Calculated properties

a free-standing (111) slab of polar orthorhombic (Pca21) ZrO₂ with 6 cation layers (polar axis c, with 1 × (OH⁻ added on the positive face and H⁺ added on the negative face), doped with 2 La for Zr and 1 O vacancy per 46 Å² cell, dopants in the outermost cation layer at the polarization's positive face) was studied in one-shot HSE06 on r2SCAN+rVV10 orbitals and geometries (remark: the same calculation in r2SCAN+rVV10 missed its lab check; the doped film is only metastable with the dopants in the middle), where its ΔE_seg referenced to the film's central layers (negative if exothermic) equals -1.396 eV per La.

a free-standing (111) film of 6 cation layers cut from polar orthorhombic (Pca21) Hf0.5Zr0.5O2 (polar axis c, Hf and Zr in alternate planes, with 1 × (OH⁻ added on the positive face and H⁺ added on the negative face), doped with 2 La for Hf and 1 O vacancy per 45 Å² cell, dopants in the outermost cation layer at the polarization's positive face) was studied in r2SCAN on r2SCAN+rVV10 geometries (remark: the same calculation in r2SCAN+rVV10 missed its lab check; the doped film is only metastable with the dopants in the middle), where its ΔE_seg referenced to the film's central layers (negative if exothermic) equals -1.356 eV per La.